Crystal	Space group	System	Theory	Remark	Result
CaPb3Te2Br4	Pm	-	r2SCAN+rVV10	-	ρ 5.983 g/cc; average nearest-neighbour interatomic distance 3.014 Å; length of lattice vector a 7.783 Å; unit-cell edge length b 4.467 Å; c 10.21 Å; angle β between the conventional lattice vectors a and c 104.9 degrees
tetragonal Al₃AsSb₂	I4̄m2, No. 119	(001) in-plane biaxial strain of -3.6%, no out-of-plane cell relaxation	PET-OMAD-S+D3(BJ) (machine-learned potential)	-	strain energy per atom 30.41 meV/atom; ⟨σ∥⟩ (tension positive) -5.590 GPa
trigonal HgCd₅S₆	P31m, No. 157	lattice fixed to that of Cd₅HgSe₆	SOGGA11-X	-	calculated band gap 3.2 eV
double antiperovskite Na₆OSI₂	-	-	HSE06	-	mean atomic volume 25 Å3/atom
trigonal Zn₂MgO₃	P3m1, No. 156	+2% (0001) biaxial strain	r2SCAN	-	length of lattice vector a 3.292 Å; c 7.759 Å; ρ 4.631 g/cc; average nearest-neighbour interatomic distance 1.981 Å; shortest Zn–neighbor distance in the first coordination shell 1.982 Å; longest Zn–neighbour distance in the first coordination sphere 2.001 Å
tetragonal PdLaSi	I4₁md, No. 109	-	MACE-MPA-0 (machine-learned potential)	-	mean atomic volume 23 Å3/atom
tetragonal BiAgF₄	I4₁/amd, No. 141	-	HSE12s	-	mean atomic volume 15 Å3/atom
MoVN2	P-6	-	rev-vdW-DF2	doubtful: it includes the strain energy of another functional's geometry	formation enthalpy -1.0 eV/atom
tetragonal InMg₂Y₃	P4/mmm, No. 123	-	HSE06	-	calculated band gap 0.0 eV
BaMg2Ag3	P6/mmm	-	HSE06	-	DOS within ~0.4 eV of EF 0.440 states/eV per atom; maximum phonon frequency at Γ (simulation cell) 231.0 cm⁻¹
CsRbCl2	P4/mmm	-	SCAN+rVV10	-	electron effective mass m* 0.36 mₑ
tetragonal Al₂NaLiS₄	I4̄, No. 82	lattice fixed to that of LiAgAl₂S₄	DSH	-	calculated lowest direct bandgap 5.907 eV